Compound	Symmetry	System	Theory	Remark	Result
BaGaSi	#187	-	DFT (PBEsol)	-	density of states within about 0.4 eV of the Fermi level 0.495 states/eV per atom; highest zone-centre vibration of the computed cell 351.7 cm⁻¹
MnTl12	#204	-	r2SCAN meta-GGA	-	density of states within about 0.4 eV of the Fermi level 0.517 states/eV per atom; spin polarisation near the Fermi level -9.35 %; shear modulus (Hill average) 5.05 GPa; Young's modulus (Hill average) 14.38 GPa; elastic constant C11 39.81 GPa; elastic constant C12 27.85 GPa
oP10-iron tetraboride	-	-	DFT-LDA	-	density of states within about 0.4 eV of the Fermi level 0.370 states/eV per atom
germanium telluride	#166	-	DFT-LDA	-	density of states within about 0.4 eV of the Fermi level 0.130 states/eV per atom; energy relative to the R3m structure 8.79 meV/atom
AsP	#164	-	DFT-LDA	doubtful: it relaxed to a cell whose proportions differ from the given one's by over 8%	density of states within about 0.4 eV of the Fermi level 0.180 states/eV per atom
Cu2CoHfSe4	I-42m	-	DFT (PBEsol)	-	density of states within about 0.4 eV of the Fermi level 0.487 states/eV per atom; largest spin moment on one atom 1.975 μB
Ag3Al2InZr6	#65	-	r2SCAN+rVV10	-	density of states within about 0.4 eV of the Fermi level 0.719 states/eV per atom; energy of mixing from Zr2AgAl and Zr2AgIn in the P4/mmm structure 8.72 meV/atom
RuTi	#123	-	DFT-LDA	-	density of states within about 0.4 eV of the Fermi level 0.303 states/eV per atom
NiSiSr	#129	-	BEEF-vdW	-	density of states within about 0.4 eV of the Fermi level 0.714 states/eV per atom
ordered Ba3In0.5Ga0.5O5	#121	-1.5% biaxial strain parallel to (001)	r2SCAN+D3(BJ)	-	density of states within about 0.4 eV of the Fermi level 1.034 states/eV per atom; energy relative to the unstrained cell 2.767 meV/atom; mean in-plane stress, positive in tension -1.761 GPa
iron carbodiimide	#166	-	WC	-	density of states within about 0.4 eV of the Fermi level 0.497 states/eV per atom; largest spin moment on one atom 3.404 μB
AuY3Zn2	#164	-	DFT (PBEsol)	-	density of states within about 0.4 eV of the Fermi level 0.822 states/eV per atom; shear modulus (Hill average) 32.71 GPa; Young's modulus (Hill average) 85.88 GPa; elastic constant C11 126.5 GPa; elastic constant C12 55.30 GPa; elastic constant C13 49.65 GPa